Calculated properties

crystal; symmetry; system; theory; result
NbHfCN; I-4m2; -; HISS; near-Fermi-level density of states (DOS, window half-width ≈ 0.2 eV) 0.206 states/eV per atom
SnCd4Se4Te; R3m; -; HSE06 hybrid DFT; near-Fermi-level density of states (DOS, window half-width ≈ 0.2 eV) 0.112 states/eV per atom
Ag2PSe4; I-42m; -; HSE06 hybrid DFT; near-Fermi-level density of states (DOS, window half-width ≈ 0.2 eV) 0.508 states/eV per atom
SrCaNiGa; R3m; -; MS-B86bl; "near-Fermi-level density of states (DOS, window half-width ≈ 0.2 eV) 0.835 states/eV per atom; average Fermi velocity 4.009 10⁵ m/s"
HfZrS3Te; P3m1; (0001) biaxial strain, ε = +1.5%; optB86b-vdW; "near-Fermi-level density of states (DOS, window half-width ≈ 0.2 eV) 0.232 states/eV per atom; strain-induced change in total energy 3.553 meV atom⁻¹; avg. in-plane stress (+ = tension) 1.720 GPa"
BaCu2; P6/mmm; -; HSE06 hybrid DFT; "near-Fermi-level density of states (DOS, window half-width ≈ 0.2 eV) 0.370 states/eV per atom; average Fermi velocity 5.778 10⁵ m/s; Hill shear modulus 18.55 GPa; modulus of elasticity (Hill average) 47.22 GPa; elastic stiffness constant C11 62.47 GPa; elastic stiffness constant C12 24.11 GPa"
Mn2CoZn; P4mm; at 5 GPa; r2SCAN meta-GGA; "near-Fermi-level density of states (DOS, window half-width ≈ 0.2 eV) 0.901 states/eV per atom; average Fermi velocity 2.210 10⁵ m/s; spin polarization near the Fermi level -48.46 %; maximum local spin moment 3.684 μB"
CuTe2; Pnnm; -; HSE06 hybrid DFT; near-Fermi-level density of states (DOS, window half-width ≈ 0.2 eV) 0.445 states/eV per atom
Y2CuPd; Fm-3m; -; DFT (PBEsol); "near-Fermi-level density of states (DOS, window half-width ≈ 0.2 eV) 0.689 states/eV per atom; average Fermi velocity 5.173 10⁵ m/s; Hill shear modulus 34.26 GPa; modulus of elasticity (Hill average) 91.11 GPa; elastic stiffness constant C11 131.9 GPa; elastic stiffness constant C12 67.83 GPa"
HfTaTi2N2; Pm; -; optB88-vdW; near-Fermi-level density of states (DOS, window half-width ≈ 0.2 eV) 0.471 states/eV per atom
Ti2W3CN4; P3m1; -; r2SCAN meta-GGA; near-Fermi-level density of states (DOS, window half-width ≈ 0.2 eV) 0.398 states/eV per atom
Ti2InO; P63/mmc; -; HSE06 hybrid DFT; near-Fermi-level density of states (DOS, window half-width ≈ 0.2 eV) 0.533 states/eV per atom
CaHf2Ir2; I4/mmm; -; HISS; near-Fermi-level density of states (DOS, window half-width ≈ 0.2 eV) 0.467 states/eV per atom
Ti4NiZn; P4/mmm; -; HSE06 hybrid DFT; near-Fermi-level density of states (DOS, window half-width ≈ 0.2 eV) 0.486 states/eV per atom
Ca2Pt2Sn; Immm; -; r2SCAN meta-GGA; "near-Fermi-level density of states (DOS, window half-width ≈ 0.2 eV) 0.478 states/eV per atom; isotropically averaged Drude plasma energy 4.562 eV; directionally averaged resistivity–mean free path product 16.83 10⁻¹⁶ Ω m²"
HfZr3Pt2; P4mm; -; mBEEF; near-Fermi-level density of states (DOS, window half-width ≈ 0.2 eV) 0.497 states/eV per atom
ZrHfRu2; P4/mmm; using the ZrTaRu2 cell parameters; optB88-vdW; "near-Fermi-level density of states (DOS, window half-width ≈ 0.2 eV) 0.381 states/eV per atom; average Fermi velocity 4.979 10⁵ m/s"
V4GaGeC2; P-6m2; -; DFT-LDA; near-Fermi-level density of states (DOS, window half-width ≈ 0.2 eV) 0.517 states/eV per atom
AgGeSeS2; C2/m; +3% biaxial strain in the (001) plane; r²SCAN+SOC; near-Fermi-level density of states (DOS, window half-width ≈ 0.2 eV) 0.616 states/eV per atom
Y3PdAg2; P4/mmm; using the Sc3PdAg2 cell parameters; r²SCAN+SOC; near-Fermi-level density of states (DOS, window half-width ≈ 0.2 eV) 0.635 states/eV per atom
In4SnS3; I4/mmm; using the In4GeS3 cell parameters; DFT (PBEsol); near-Fermi-level density of states (DOS, window half-width ≈ 0.2 eV) 0.249 states/eV per atom
LaSc2Cu; P4mm; using the LaY2Cu cell parameters; DFT-LDA; "near-Fermi-level density of states (DOS, window half-width ≈ 0.2 eV) 1.758 states/eV per atom; average Fermi velocity 1.768 10⁵ m/s"
CSi7; R3; -; HSE06 hybrid DFT; near-Fermi-level density of states (DOS, window half-width ≈ 0.2 eV) 0.048 states/eV per atom
TiO; P-62m; -2.4% biaxial strain in the (10-10) plane; GFN1-xTB (tight binding); "near-Fermi-level density of states (DOS, window half-width ≈ 0.2 eV) 0.830 states/eV per atom; strain-induced change in total energy 10.46 meV atom⁻¹; avg. in-plane stress (+ = tension) -7.619 GPa"